{"formula": "BaAl₂Si₂", "sg": "I4/mmm", "case": "holes", "xc": "HSE06 + spin-orbit coupling", "Seebeck coefficient (1e+18 cm⁻³ doping, 900 K) [μV K⁻¹]": 7, "Seebeck coefficient (1e+19 cm⁻³ doping, 900 K) [μV K⁻¹]": 7, "Seebeck coefficient (1e+20 cm⁻³ doping, 900 K) [μV K⁻¹]": 7, "Seebeck coefficient (1e+21 cm⁻³ doping, 900 K) [μV K⁻¹]": 10}
{"formula": "Ga₂SnTe", "sg": "I4̄2d", "case": "electrons", "xc": "HSE06 + spin-orbit coupling", "Seebeck coefficient (1e+18 cm⁻³ doping, 900 K) [μV K⁻¹]": -398, "Seebeck coefficient (1e+19 cm⁻³ doping, 900 K) [μV K⁻¹]": -299, "Seebeck coefficient (1e+20 cm⁻³ doping, 900 K) [μV K⁻¹]": -188}
{"formula": "Ag₂HgSnSe₂S₂", "sg": "Fmm2", "case": "holes", "xc": "r2SCAN + spin-orbit coupling", "remark": "The undoped crystal's own electrons and holes change the coefficient by 10 μV/K or more up to 10¹⁹ per cm³ at 300 K, up to 10²⁰ at 600 K and up to 10²⁰ at 900 K, and the second set's often at heavier doping and lower temperature too. Those values, of which some even have their sign reversed, hang on the gap, and on giving electrons and holes the same relaxation time. r2SCAN usually makes a gap too narrow. HSE06 gives these bands a gap of 0.59 eV", "Seebeck coefficient (1e+18 cm⁻³ doping, 900 K) [μV K⁻¹]": -47, "Seebeck coefficient (1e+19 cm⁻³ doping, 900 K) [μV K⁻¹]": -6, "Seebeck coefficient (1e+20 cm⁻³ doping, 900 K) [μV K⁻¹]": 236, "Seebeck coefficient (1e+21 cm⁻³ doping, 900 K) [μV K⁻¹]": 164}
{"formula": "stibnite Sb₂S₃", "sg": "Pnma", "case": "electrons", "xc": "r2SCAN + spin-orbit coupling", "Seebeck coefficient (1e+18 cm⁻³ doping, 900 K) [μV K⁻¹]": -646, "Seebeck coefficient (1e+19 cm⁻³ doping, 900 K) [μV K⁻¹]": -448, "Seebeck coefficient (1e+20 cm⁻³ doping, 900 K) [μV K⁻¹]": -252, "Seebeck coefficient (1e+21 cm⁻³ doping, 900 K) [μV K⁻¹]": -77}
{"formula": "Y₆Ge₃S₁₄", "sg": "P3", "case": "electrons", "xc": "HSE06 + spin-orbit coupling", "Seebeck coefficient (1e+18 cm⁻³ doping, 900 K) [μV K⁻¹]": -706, "Seebeck coefficient (1e+19 cm⁻³ doping, 900 K) [μV K⁻¹]": -508, "Seebeck coefficient (1e+20 cm⁻³ doping, 900 K) [μV K⁻¹]": -311, "Seebeck coefficient (1e+21 cm⁻³ doping, 900 K) [μV K⁻¹]": -124}
{"formula": "6R-PbI₂", "case": "holes", "xc": "r2SCAN + spin-orbit coupling", "Seebeck coefficient (1e+18 cm⁻³ doping, 900 K) [μV K⁻¹]": 753, "Seebeck coefficient (1e+19 cm⁻³ doping, 900 K) [μV K⁻¹]": 555, "Seebeck coefficient (1e+20 cm⁻³ doping, 900 K) [μV K⁻¹]": 364, "Seebeck coefficient (1e+21 cm⁻³ doping, 900 K) [μV K⁻¹]": 195}
{"formula": "SrBi₂ZrO₆", "sg": "R3", "case": "electrons", "xc": "r2SCAN + spin-orbit coupling", "Seebeck coefficient (1e+18 cm⁻³ doping, 900 K) [μV K⁻¹]": -725, "Seebeck coefficient (1e+19 cm⁻³ doping, 900 K) [μV K⁻¹]": -526, "Seebeck coefficient (1e+20 cm⁻³ doping, 900 K) [μV K⁻¹]": -329, "Seebeck coefficient (1e+21 cm⁻³ doping, 900 K) [μV K⁻¹]": -139}
{"formula": "BaTiSi3O9", "sg": "P-6c2", "case": "holes", "xc": "r2SCAN + spin-orbit coupling", "Seebeck coefficient (1e+18 cm⁻³ doping, 900 K) [μV K⁻¹]": 798, "Seebeck coefficient (1e+19 cm⁻³ doping, 900 K) [μV K⁻¹]": 600, "Seebeck coefficient (1e+20 cm⁻³ doping, 900 K) [μV K⁻¹]": 402, "Seebeck coefficient (1e+21 cm⁻³ doping, 900 K) [μV K⁻¹]": 205}
{"formula": "MgS₂O₆F₂", "sg": "P3̄", "case": "electrons", "xc": "r2SCAN + spin-orbit coupling", "Seebeck coefficient (1e+18 cm⁻³ doping, 900 K) [μV K⁻¹]": -572, "Seebeck coefficient (1e+19 cm⁻³ doping, 900 K) [μV K⁻¹]": -374, "Seebeck coefficient (1e+20 cm⁻³ doping, 900 K) [μV K⁻¹]": -187}
{"formula": "AgCdGaTe₃", "sg": "Cm", "case": "holes", "xc": "r2SCAN + spin-orbit coupling", "remark": "The undoped crystal's own electrons and holes change the coefficient by 10 μV/K or more up to 10¹⁹ per cm³ at 600 K and up to 10¹⁹ at 900 K, and the second set's often at heavier doping and lower temperature too. Those values, of which some even have their sign reversed, hang on the gap, and on giving electrons and holes the same relaxation time. r2SCAN usually makes a gap too narrow. HSE06 gives these bands a gap of 0.61 eV", "Seebeck coefficient (1e+18 cm⁻³ doping, 900 K) [μV K⁻¹]": -81, "Seebeck coefficient (1e+19 cm⁻³ doping, 900 K) [μV K⁻¹]": 124, "Seebeck coefficient (1e+20 cm⁻³ doping, 900 K) [μV K⁻¹]": 217, "Seebeck coefficient (1e+21 cm⁻³ doping, 900 K) [μV K⁻¹]": 71}
{"formula": "RbNaTiO₃", "sg": "C2/c", "case": "electrons", "xc": "HSE06 + spin-orbit coupling", "Seebeck coefficient (1e+18 cm⁻³ doping, 900 K) [μV K⁻¹]": -743, "Seebeck coefficient (1e+19 cm⁻³ doping, 900 K) [μV K⁻¹]": -544, "Seebeck coefficient (1e+20 cm⁻³ doping, 900 K) [μV K⁻¹]": -347, "Seebeck coefficient (1e+21 cm⁻³ doping, 900 K) [μV K⁻¹]": -158}
{"formula": "Sr₂NCl", "sg": "R3̄m", "case": "holes", "xc": "r2SCAN + spin-orbit coupling", "remark": "The holes are so heavy that they may hop rather than move in bands, which the calculation assumes", "Seebeck coefficient (1e+18 cm⁻³ doping, 900 K) [μV K⁻¹]": 965, "Seebeck coefficient (1e+19 cm⁻³ doping, 900 K) [μV K⁻¹]": 766, "Seebeck coefficient (1e+20 cm⁻³ doping, 900 K) [μV K⁻¹]": 568, "Seebeck coefficient (1e+21 cm⁻³ doping, 900 K) [μV K⁻¹]": 369}
{"formula": "As₂Te₂Se", "sg": "R3̄m", "case": "electrons", "xc": "HSE06 + spin-orbit coupling", "Seebeck coefficient (1e+18 cm⁻³ doping, 900 K) [μV K⁻¹]": -239, "Seebeck coefficient (1e+19 cm⁻³ doping, 900 K) [μV K⁻¹]": -356, "Seebeck coefficient (1e+20 cm⁻³ doping, 900 K) [μV K⁻¹]": -224, "Seebeck coefficient (1e+21 cm⁻³ doping, 900 K) [μV K⁻¹]": -132}
{"formula": "Ta₂PdSe₆", "sg": "C2/m", "case": "electrons", "xc": "r2SCAN + spin-orbit coupling", "remark": "The undoped crystal's own electrons and holes change the coefficient by 10 μV/K or more up to 10²¹ per cm³ at 300 K, up to 10²¹ at 600 K and up to 10²¹ at 900 K, and the second set's often at heavier doping and lower temperature too. Those values hang on the overlap, and on giving electrons and holes the same relaxation time. r2SCAN can close a real gap. HSE06 gives these bands no gap", "Seebeck coefficient (1e+18 cm⁻³ doping, 900 K) [μV K⁻¹]": -14, "Seebeck coefficient (1e+19 cm⁻³ doping, 900 K) [μV K⁻¹]": -15, "Seebeck coefficient (1e+20 cm⁻³ doping, 900 K) [μV K⁻¹]": -17, "Seebeck coefficient (1e+21 cm⁻³ doping, 900 K) [μV K⁻¹]": -25}
{"formula": "NiSi₆₄", "sg": "P4̄3m", "case": "holes", "xc": "r2SCAN + spin-orbit coupling", "remark": "The undoped crystal's own electrons and holes change the coefficient by 10 μV/K or more up to 10¹⁸ per cm³ at 600 K and up to 10¹⁹ at 900 K, and the second set's often at heavier doping and lower temperature too. Those values, of which some even have their sign reversed, hang on the gap, and on giving electrons and holes the same relaxation time. HSE06 gives these bands a gap of 0.98 eV", "Seebeck coefficient (1e+18 cm⁻³ doping, 900 K) [μV K⁻¹]": -23, "Seebeck coefficient (1e+19 cm⁻³ doping, 900 K) [μV K⁻¹]": 266, "Seebeck coefficient (1e+20 cm⁻³ doping, 900 K) [μV K⁻¹]": 276, "Seebeck coefficient (1e+21 cm⁻³ doping, 900 K) [μV K⁻¹]": 90}
{"formula": "NbIrSi", "sg": "Pnma", "case": "holes", "xc": "HSE06 + spin-orbit coupling", "Seebeck coefficient (1e+18 cm⁻³ doping, 900 K) [μV K⁻¹]": -3, "Seebeck coefficient (1e+19 cm⁻³ doping, 900 K) [μV K⁻¹]": -3, "Seebeck coefficient (1e+20 cm⁻³ doping, 900 K) [μV K⁻¹]": -2, "Seebeck coefficient (1e+21 cm⁻³ doping, 900 K) [μV K⁻¹]": 7}
{"formula": "Sr2BN2Cl", "sg": "Pnma", "case": "holes", "xc": "HSE06 + spin-orbit coupling", "Seebeck coefficient (1e+18 cm⁻³ doping, 900 K) [μV K⁻¹]": 800, "Seebeck coefficient (1e+19 cm⁻³ doping, 900 K) [μV K⁻¹]": 601, "Seebeck coefficient (1e+20 cm⁻³ doping, 900 K) [μV K⁻¹]": 403, "Seebeck coefficient (1e+21 cm⁻³ doping, 900 K) [μV K⁻¹]": 206}
{"formula": "TlScSe₂", "sg": "R3̄m", "case": "holes", "xc": "r2SCAN + spin-orbit coupling", "remark": "The undoped crystal's own electrons and holes change the coefficient by 10 μV/K or more up to 10¹⁸ per cm³ at 900 K, and the second set's often at heavier doping and lower temperature too. Those values hang on the gap, and on giving electrons and holes the same relaxation time. r2SCAN usually makes a gap too narrow. HSE06 gives these bands a gap of 0.88 eV", "Seebeck coefficient (1e+18 cm⁻³ doping, 900 K) [μV K⁻¹]": 313, "Seebeck coefficient (1e+19 cm⁻³ doping, 900 K) [μV K⁻¹]": 287, "Seebeck coefficient (1e+20 cm⁻³ doping, 900 K) [μV K⁻¹]": 124}
{"formula": "Cs2LiScCl6", "sg": "R-3m", "case": "electrons", "xc": "r2SCAN + spin-orbit coupling", "remark": "The electrons are so heavy that they may hop rather than move in bands, which the calculation assumes", "Seebeck coefficient (1e+18 cm⁻³ doping, 900 K) [μV K⁻¹]": -812, "Seebeck coefficient (1e+19 cm⁻³ doping, 900 K) [μV K⁻¹]": -614, "Seebeck coefficient (1e+20 cm⁻³ doping, 900 K) [μV K⁻¹]": -415, "Seebeck coefficient (1e+21 cm⁻³ doping, 900 K) [μV K⁻¹]": -214}
{"formula": "BaNb4O11", "sg": "P6322", "case": "holes", "xc": "HSE06 + spin-orbit coupling", "Seebeck coefficient (1e+18 cm⁻³ doping, 900 K) [μV K⁻¹]": 821, "Seebeck coefficient (1e+19 cm⁻³ doping, 900 K) [μV K⁻¹]": 623, "Seebeck coefficient (1e+20 cm⁻³ doping, 900 K) [μV K⁻¹]": 425, "Seebeck coefficient (1e+21 cm⁻³ doping, 900 K) [μV K⁻¹]": 227}
{"formula": "InP₃O₉", "sg": "Cc", "case": "electrons", "xc": "HSE06 + spin-orbit coupling", "Seebeck coefficient (1e+18 cm⁻³ doping, 900 K) [μV K⁻¹]": -569, "Seebeck coefficient (1e+19 cm⁻³ doping, 900 K) [μV K⁻¹]": -372, "Seebeck coefficient (1e+20 cm⁻³ doping, 900 K) [μV K⁻¹]": -185}
{"formula": "claudetite II (As₂O₃)", "sg": "P2₁/c", "case": "electrons", "xc": "r2SCAN + spin-orbit coupling", "Seebeck coefficient (1e+18 cm⁻³ doping, 900 K) [μV K⁻¹]": -741, "Seebeck coefficient (1e+19 cm⁻³ doping, 900 K) [μV K⁻¹]": -543, "Seebeck coefficient (1e+20 cm⁻³ doping, 900 K) [μV K⁻¹]": -346, "Seebeck coefficient (1e+21 cm⁻³ doping, 900 K) [μV K⁻¹]": -162}
{"formula": "ordered CdTe₀.₅S₀.₅", "sg": "R3m", "case": "electrons", "xc": "r2SCAN + spin-orbit coupling", "remark": "The undoped crystal's own electrons and holes change the coefficient by 10 μV/K or more up to 10¹⁸ per cm³ at 600 K and up to 10¹⁹ at 900 K, and the second set's often at heavier doping and lower temperature too. Those values hang on the gap, and on giving electrons and holes the same relaxation time. r2SCAN usually makes a gap too narrow. HSE06 gives these bands a gap of 0.59 eV", "Seebeck coefficient (1e+18 cm⁻³ doping, 900 K) [μV K⁻¹]": -97, "Seebeck coefficient (1e+19 cm⁻³ doping, 900 K) [μV K⁻¹]": -156, "Seebeck coefficient (1e+20 cm⁻³ doping, 900 K) [μV K⁻¹]": -78}
{"formula": "Ca₃MoO₆", "sg": "C2/m", "case": "electrons", "xc": "HSE06 + spin-orbit coupling", "Seebeck coefficient (1e+18 cm⁻³ doping, 900 K) [μV K⁻¹]": -769, "Seebeck coefficient (1e+19 cm⁻³ doping, 900 K) [μV K⁻¹]": -571, "Seebeck coefficient (1e+20 cm⁻³ doping, 900 K) [μV K⁻¹]": -374, "Seebeck coefficient (1e+21 cm⁻³ doping, 900 K) [μV K⁻¹]": -188}
{"formula": "cotunnite (PbCl₂)", "sg": "Pnma", "case": "electrons", "xc": "HSE06 + spin-orbit coupling", "Seebeck coefficient (1e+18 cm⁻³ doping, 900 K) [μV K⁻¹]": -805, "Seebeck coefficient (1e+19 cm⁻³ doping, 900 K) [μV K⁻¹]": -607, "Seebeck coefficient (1e+20 cm⁻³ doping, 900 K) [μV K⁻¹]": -409, "Seebeck coefficient (1e+21 cm⁻³ doping, 900 K) [μV K⁻¹]": -212}
{"formula": "In₄Sn₃O₁₂", "sg": "P1", "case": "holes", "xc": "HSE06 + spin-orbit coupling", "remark": "The holes are so heavy that they may hop rather than move in bands, which the calculation assumes", "Seebeck coefficient (1e+18 cm⁻³ doping, 900 K) [μV K⁻¹]": 870, "Seebeck coefficient (1e+19 cm⁻³ doping, 900 K) [μV K⁻¹]": 671, "Seebeck coefficient (1e+20 cm⁻³ doping, 900 K) [μV K⁻¹]": 473, "Seebeck coefficient (1e+21 cm⁻³ doping, 900 K) [μV K⁻¹]": 275}
{"formula": "Bi2Te3-type In₂Te₃", "case": "electrons", "xc": "r2SCAN + spin-orbit coupling", "remark": "The undoped crystal's own electrons and holes change the coefficient by 10 μV/K or more up to 10²¹ per cm³ at 300 K, up to 10²¹ at 600 K and up to 10²¹ at 900 K, and the second set's often at heavier doping and lower temperature too. Those values, of which some even have their sign reversed, hang on the overlap, and on giving electrons and holes the same relaxation time. r2SCAN can close a real gap. HSE06 gives these bands no gap", "Seebeck coefficient (1e+18 cm⁻³ doping, 900 K) [μV K⁻¹]": 2, "Seebeck coefficient (1e+19 cm⁻³ doping, 900 K) [μV K⁻¹]": 2, "Seebeck coefficient (1e+20 cm⁻³ doping, 900 K) [μV K⁻¹]": 1, "Seebeck coefficient (1e+21 cm⁻³ doping, 900 K) [μV K⁻¹]": -12}
{"formula": "RbBe₂(BO₃)F₂", "sg": "R32", "case": "holes", "xc": "r2SCAN + spin-orbit coupling", "Seebeck coefficient (1e+18 cm⁻³ doping, 900 K) [μV K⁻¹]": 834, "Seebeck coefficient (1e+19 cm⁻³ doping, 900 K) [μV K⁻¹]": 636, "Seebeck coefficient (1e+20 cm⁻³ doping, 900 K) [μV K⁻¹]": 438, "Seebeck coefficient (1e+21 cm⁻³ doping, 900 K) [μV K⁻¹]": 242}
{"formula": "GaVO₄", "sg": "C2/m", "case": "electrons", "xc": "HSE06 + spin-orbit coupling", "Seebeck coefficient (1e+18 cm⁻³ doping, 900 K) [μV K⁻¹]": -852, "Seebeck coefficient (1e+19 cm⁻³ doping, 900 K) [μV K⁻¹]": -654, "Seebeck coefficient (1e+20 cm⁻³ doping, 900 K) [μV K⁻¹]": -455, "Seebeck coefficient (1e+21 cm⁻³ doping, 900 K) [μV K⁻¹]": -255}
{"formula": "YAl₃N₄", "sg": "Cm", "case": "electrons", "xc": "r2SCAN + spin-orbit coupling", "Seebeck coefficient (1e+18 cm⁻³ doping, 900 K) [μV K⁻¹]": -480, "Seebeck coefficient (1e+19 cm⁻³ doping, 900 K) [μV K⁻¹]": -285, "Seebeck coefficient (1e+20 cm⁻³ doping, 900 K) [μV K⁻¹]": -116}
{"formula": "Rb₄H₄Te₂O₁₀·10H₂O", "sg": "P1̄", "case": "holes", "xc": "r2SCAN + spin-orbit coupling", "remark": "The holes are so heavy that they may hop rather than move in bands, which the calculation assumes", "Seebeck coefficient (1e+18 cm⁻³ doping, 900 K) [μV K⁻¹]": 844, "Seebeck coefficient (1e+19 cm⁻³ doping, 900 K) [μV K⁻¹]": 646, "Seebeck coefficient (1e+20 cm⁻³ doping, 900 K) [μV K⁻¹]": 448, "Seebeck coefficient (1e+21 cm⁻³ doping, 900 K) [μV K⁻¹]": 251}
{"formula": "Ag₆SiO₄(SeO₄)", "sg": "I4₁/amd", "case": "electrons", "xc": "r2SCAN + spin-orbit coupling", "remark": "The undoped crystal's own electrons and holes change the coefficient by 10 μV/K or more up to 10¹⁹ per cm³ at 300 K, up to 10²⁰ at 600 K and up to 10²⁰ at 900 K, and the second set's often at heavier doping and lower temperature too. Those values hang on the gap, and on giving electrons and holes the same relaxation time. r2SCAN can close a real gap. HSE06 gives these bands a gap of 0.81 eV", "Seebeck coefficient (1e+18 cm⁻³ doping, 900 K) [μV K⁻¹]": -80, "Seebeck coefficient (1e+19 cm⁻³ doping, 900 K) [μV K⁻¹]": -84, "Seebeck coefficient (1e+20 cm⁻³ doping, 900 K) [μV K⁻¹]": -112, "Seebeck coefficient (1e+21 cm⁻³ doping, 900 K) [μV K⁻¹]": -57}